Computed values

| crystal | space group | system | theory | share of κ<sub>lat</sub> due to interband phonon tunnelling at room temperature (r2SCAN, Boltzmann equation, mass substitution on one element) [%] | four-phonon contribution to the total scattering rate of heat-carrying phonons at room temperature with one element's mass modified (BTE, r2SCAN) [%] | phonon MFP at 50% κ<sub>L</sub> accumulation at room temperature from the r2SCAN BTE with the atomic mass of one element modified [nm] | BTE-calculated LTC along the a axis at room temperature using r2SCAN with one element assigned a different mass [W/m·K] | r2SCAN lattice thermal conductivity κ<sub>lat</sub> in the b direction at room temperature from the Boltzmann transport equation with one element's mass altered [W/m·K] | lattice thermal conductivity along the c axis at room temperature (BTE, r2SCAN, one element's mass modified) [W/m·K] |
|---|---|---|---|---|---|---|---|---|---|
| orthorhombic K<sub>2</sub>Zn<sub>3</sub>SiAs<sub>4</sub> | No. 21 | temperature: 300, mass of: K, mass: 5.4 | Boltzmann equation in r²SCAN, with K's mass set to 5.4 | 10.79 | 8.5 | 13.1 | 2.58 | 0.81 | 2.61 |
| rhombohedral InAl(BO<sub>3</sub>)<sub>2</sub> | No. 148 | temperature: 300, mass of: In, mass: 27.0 | Boltzmann equation in r²SCAN, with In's mass set to 27 | 1.40 | 3.3 | 43.4 | 32.18 | 32.18 | 24.82 |
| orthorhombic Mg<sub>3</sub>MoN<sub>4</sub> | No. 31 | temperature: 300, mass of: Mg, mass: 65.4 | Boltzmann equation in r²SCAN, with Mg's mass set to 65.4 | 0.95 | 3.2 | 165.0 | 32.66 | 28.48 | 33.84 |
| orthorhombic SrLu<sub>2</sub>O<sub>4</sub> | No. 63 | temperature: 300, grain: 20, mass of: Lu, mass: 45.0 | Boltzmann equation in r²SCAN, with Lu's mass set to 45 | 3.89 | 7.5 | 26.2 | 14.05 | 7.60 | 7.87 |
| ilmenite MgSnO<sub>3</sub> | - | temperature: 300, grain: 20, mass of: Mg, mass: 40.1 | Boltzmann equation in r²SCAN, with Mg's mass set to 40.1 | 2.00 | 4.0 | 99.9 | 13.26 | 13.26 | 12.40 |
| chalcopyrite CuAlS<sub>2</sub> | - | temperature: 300, mass of: Al, mass: 150.0 | Boltzmann equation in r²SCAN, with Al's mass set to 150 | 0.88 | 18.8 | 365.7 | 12.59 | 12.59 | 14.19 |
| tetragonal CdBe<sub>4</sub>Te<sub>5</sub> | No. 82 | temperature: 300, mass of: Cd, mass: 9.0 | Boltzmann equation in r²SCAN+rVV10, with Cd's mass set to 9 | 0.44 | 9.1 | 122.9 | 24.10 | 24.10 | 24.03 |
| phenacite (Be<sub>2</sub>SiO<sub>4</sub>) | - | temperature: 300, mass of: Si, mass: 128.0 | Boltzmann equation in r²SCAN, with Si's mass set to 128 | 0.97 | 1.9 | 378.4 | 41.18 | 41.18 | 55.92 |
| Mg2Si2AsP3 | C2 | temperature: 300, mass of: As, mass: 31.0 | Boltzmann equation in r²SCAN, with As's mass set to 31 | 0.70 | 6.7 | 195.7 | 24.59 | 23.95 | 24.97 |
| MgBe2Te3 | Cc | temperature: 300, mass of: Mg, mass: 65.4 | Boltzmann equation in r²SCAN, with Mg's mass set to 65.4 | 1.14 | 6.5 | 186.2 | 10.99 | 10.34 | 10.87 |
| monoclinic Zn<sub>2</sub>Ge<sub>2</sub>AsP<sub>3</sub> | No. 5 | temperature: 300, mass of: As, mass: 31.0 | Boltzmann equation in r²SCAN, with As's mass set to 31 | 0.00 | 9.0 | 446.7 | 38.34 | 34.58 | 38.10 |
| AlLiSe₂ | Pna2₁ | temperature: 300, mass of: Li, mass: 72.0 | Boltzmann equation in r²SCAN, with Li's mass set to 72 | 4.00 | 11.0 | 114.2 | 3.73 | 3.89 | 4.06 |
| rhombohedral ZnGaPS | No. 160 | temperature: 300, mass of: S, mass: 19.0 | Boltzmann equation in r²SCAN, with S's mass set to 19 | 0.00 | 10.0 | 295.3 | 34.10 | 34.10 | 32.41 |
| monoclinic Sr<sub>3</sub>Ga<sub>2</sub>P<sub>4</sub> | No. 15 | temperature: 300, mass of: Sr, mass: 40.1 | Boltzmann equation in r²SCAN, with Sr's mass set to 40.1 | 8.77 | 6.9 | 40.9 | 2.71 | 3.04 | 2.69 |
| wurtzite-derived Zn<sub>2</sub>PN<sub>3</sub> | - | temperature: 300, grain: 20, mass of: Zn, mass: 24.3 | Boltzmann equation in r²SCAN, with Zn's mass set to 24.3 | 0.76 | 3.4 | 214.1 | 39.30 | 39.33 | 48.17 |
| chalcopyrite-type ZnSnP<sub>2</sub> | - | temperature: 300, mass of: Sn, mass: 72.6 | Boltzmann equation in r²SCAN, with Sn's mass set to 72.6 | 0.78 | 11.6 | 385.5 | 37.61 | 37.61 | 37.32 |